Calculated properties

| Compound | Space group | Case | Functional | Remark | Defect formation energy [eV] |
|---|---|---|---|---|---|
| monoclinic K2CaSnO4 | P2/m | neutral V_K (site 2 of 2), 32-atom cell, from the pure elements | LDA | doubtful: it includes the strain energy of another functional's geometry | 4.19 |
| hexagonal Sc3Pd2NiSn3 | P-62m | neutral Sc_i, 27-atom cell, from the pure elements | PET-OMat-S (machine-learned potential) | - | 3.20 |
| tetragonal aluminum selenide (Al2Se3) | I41md | neutral V_Se (2-fold site), 30-atom cell, Al-rich | LDA | doubtful: it includes the strain energy of another functional's geometry | 1.77 |
| Ba8Sb5Te | I-4 | neutral N interstitial, 28-atom cell, from the pure elements | MS-B86bl | doubtful: it includes the strain energy of another functional's geometry | 1.41 |
| monoclinic VPtS4 | C2/m | neutral Vac_Pt, 36-atom cell, from the pure elements | rVV10 | - | 2.86 |
| monoclinic Ga5N2PAs2 | Cm | neutral V_As (site 2 of 2), 30-atom cell, from the pure elements | PBEsol | - | 1.27 |
| tetragonal Pd2CuIn | I4/mmm | neutral Pd_Cu, 32-atom cell, from the pure elements | r²SCAN | - | -0.34 |
| Mg2CdZnSe4 | P3m1 | neutral O interstitial, 32-atom cell, from the pure elements | PBEsol | - | -0.78 |